Calculated properties

tetragonal BaN2Zr (space group P4/nmm), ion: Li, by: interstitial, directions: 1 | HSE06 (on a learned potential's structures, which DFT didn't relax again where its forces were small, with any size correction from that potential's own relaxations, and in HSE06's lattice) | HSE06 migration barrier of interstitial Li along the lowest-energy path: 0.752 eV
tetragonal N2Sr2Zn (space group I4/mmm), ion: Li, by: interstitial, directions: 1 | a search for hops corrected in HSE06 (with a learned potential, which alone relaxed some or all structures) | HSE06 migration barrier of interstitial Li along the lowest-energy path: 0.797 eV
Mg2AsN3 (space group Cmc21), ion: Li, by: interstitial, directions: 1 | HSE06 (on a learned potential's structures, which DFT didn't relax again where its forces were small, with any size correction from that potential's own relaxations, and in HSE06's lattice) | HSE06 migration barrier of interstitial Li along the lowest-energy path: 0.87 eV
tetragonal Mg4O5V (space group I4/m), ion: Li, by: interstitial, directions: 1 | HSE06 (on a learned potential's structures, which DFT didn't relax again where its forces were small, with any size correction from that potential's own relaxations, and in HSE06's lattice) | HSE06 migration barrier of interstitial Li along the lowest-energy path: 1.431 eV
pyroxene CoGe2O6Sr, ion: Li, by: interstitial, directions: 1 | HSE06 (on a learned potential's structures, which DFT didn't relax again where its forces were small, with any size correction from that potential's own relaxations, and in HSE06's lattice) | HSE06 migration barrier of interstitial Li along the lowest-energy path: 0.69 eV
trigonal As2MnO6 (space group P-31m), ion: Li, by: interstitial, directions: 1 | HSE06 (on a learned potential's structures, which DFT didn't relax again where its forces were small, with any size correction from that potential's own relaxations, and in HSE06's lattice) | HSE06 migration barrier of interstitial Li along the lowest-energy path: 0.797 eV